{"formula": "am-InGaZnO₄", "case": "O atom (bonded to 2 In and 1 Ga; 2.78 Å from the defect) at interstitial H (charge -1; as H on metal; nearest metals Ga at 1.6 Å, In at 2.1 Å, In at 2.7 Å, Zn at 3.3 Å and In at 3.4 Å)", "xc": "LAK on r2SCAN geometries", "remark": "such values missed their lab check; a learned potential made the glass; usually not the lowest form at this charge", "¹⁷O quadrupole coupling C_Q (eQV_zz/h) [MHz]": 4.07}